Simulation summary

Formula & Space group & Case & Theory & Remark & Result \\
\hline
Pd$_{2}$Au$_{2}$Bi(100) & P4/mbm, #127 & film 14.5 angstroms in thickness & DFT-PBEsol & - & electronic density of states near the Fermi level (within about 0.2 eV) 0.522 states/eV per atom \\
La$_{3}$AuZn$_{2}$(110) & P4/mmm, #123 & film 7.9 angstroms in thickness & DFT-PBEsol & - & E$_{surf}$ 0.9 J m-2 \\
Mo2STe3 & C2/m & sheet, 1 layer & rVV10 & - & heat of formation -0.3 eV atom⁻¹ \\
Mo$_{2}$P$_{3}$ & C2/m, #12 & - & DFT (r2SCAN) & - & heat of formation -0.5 eV atom⁻¹ \\
In$_{2}$CdGeSe$_{4}$ & I-42m, #121 & - & rMS-RPBEl & - & atomic volume 28 A^3/atom \\
CaRuCoSi$_{2}$ & I-4m2, #119 & V$_\text{Ca}^{×}$ center, 25-atom supercell, elemental reference states & hybrid DFT (HSE06) & doubtful: it includes the strain energy of another functional's geometry & E$_{form}$ 3.9 eV \\
RhPt & I41/amd & (110) surface, 9.5 Å film & WC & doubtful: it includes the strain energy of another functional's geometry & E$_{surf}$ 2.5 J m-2 \\
Ba2MgB2S6 & C2/m & (100) surface, 5.0 Å film & PET-MAD-S 1.6 (machine-learned potential) & - & E$_{surf}$ 0.5 J m-2 \\